Computed values

r2SCAN + T-matrix and Boltzmann transport run on 3C-SiC [F-43m], W on Si's site, charge +1, 1 unpaired electron, no free-carrier scattering, 1e20 defects/cm³ (remark: this method missed its lab check on dopants that give free carriers; leaves out scattering by the defect's spin or reorientation; the force constants are rough) finished: mean phonon-defect scattering rate from the mass change alone (2 THz) = 3.2 ns⁻¹, mean phonon-defect scattering rate from the mass change alone (3 THz) = 39 ns⁻¹, mean phonon-defect scattering rate from the mass change alone (4 THz) = 620 ns⁻¹, mean phonon-defect scattering rate from the mass change alone (6 THz) = 140 ns⁻¹, mean phonon-defect scattering rate from the mass change alone (8 THz) = 66 ns⁻¹, mean phonon-defect scattering rate from the mass change alone (12 THz) = 62 ns⁻¹